Computed values

Calculations on hexagonal W5MoN6 [P-6m2, #187] ((0001) plane strained biaxially by +0.5%) with DFT-PBE yield an out-of-plane strain ε⊥ for the (0001) orientation of -0.343 %.

Calculations on orthorhombic Fe2CoPtNi8 [Amm2, #38] with EAM (force field) yield a volume per atom of 11.1 Å³/atom.

Calculations on trigonal Mn6O [P-31m, #162] with DFT-PBEsol yield a volume per atom of 9.8 Å³/atom.

Calculations on orthorhombic FeCoP [Pnma, #62] with DFT-PBEsol yield a magnetization M of 0.65 μ_B/atom.

With DFT-PBE, we obtain for AlBN2 [P-6m2] a calculated Eg^dir of 2.347 eV.

Calculations on CdZn4S5 [R3m] with DFT-PBE yield a formation energy from the elements of -0.81 eV/atom.

When TiAl3 (I4/mmm) is measured, the formation enthalpy is -34 kcal/mol. Calculations on L12 TiAl3 [Pm-3m, #221] with DFT-PBEsol yield a formation energy from the elements of -0.38 eV/atom.

With PBE+D3(BJ), we obtain for monoclinic W2VS4Se2 [Cm, #8] a crystallographic density Dx of 7.278 g/cm^3, a mean distance to the closest neighbouring atom of 2.399 Å, a cell length a of 12.28 Å, a b of 3.200 Å, a length of lattice vector c of 9.449 Å and a lattice angle β of the conventional cell of 120.0 °.